Calculated properties

* Hg<sub>2</sub>GeO<sub>4</sub> (space group #70), atomically thin sheet, 2L: HSE06@PBE theoretical bandgap 3.70 eV
* Al6O (space group R-3m): HSE06 theoretical bandgap 0.00 eV